crystal; system; functional; remark; result
4-atom Au nanocluster on a bare rutile TiO2(110) support; best structure from the search, no reaction with the substrate; rev-vdW-DF2; "the same calculation in r2SCAN+rVV10 missed its lab check; depends on the slab's thickness"; "binding energy per atom against isolated adatoms (positive if bound) 1.44 eV; energy to detach one atom as an isolated adatom 1.92 eV; energy per atom relative to the bulk metal 1.17 eV; binding energy per atom against free atoms (positive if bound) 2.20 eV; energy to split into adsorbed clusters of 2 and 2 atoms 0.75 eV"
Ag_n cluster (n = 2) adsorbed on a 1T-phase SnS2 monolayer; best structure from the search, no reaction with the substrate; r2SCAN+rVV10; this method missed its lab check; "binding energy per atom against isolated adatoms (positive if bound) -0.14 eV; energy to detach one atom as an isolated adatom -0.29 eV; energy per atom relative to the bulk metal 1.55 eV; binding energy per atom against free atoms (positive if bound) 1.62 eV"
aluminum cluster (n = 4) on a bare InP(110) substrate; best structure from the search, no reaction with the substrate; r2SCAN+rVV10; "this method missed its lab check; may include a change of the surface itself; the intact adatom is only metastable; rests on an intact structure that is metastable against reacting with the surface; the flat form isn't level"; "binding energy per atom against isolated adatoms (positive if bound) 0.48 eV; energy to detach one atom as an isolated adatom 1.03 eV"
5-atom Au nanocluster on the CH3-capped Si(111) surface, one CH3 per top Si atom; best structure from the search, no reaction with the substrate; r2SCAN+rVV10; "this method missed its lab check; may include a change of the surface itself; an atom lies within the surface; includes the cost of raising sunken adatoms to the surface; the intact adatom is only metastable; a larger cell may hold a lower, longer shape; rests on an intact structure that is metastable against reacting with the surface"; "binding energy per atom against isolated adatoms (positive if bound) 1.43 eV; energy to detach one atom as an isolated adatom 1.78 eV"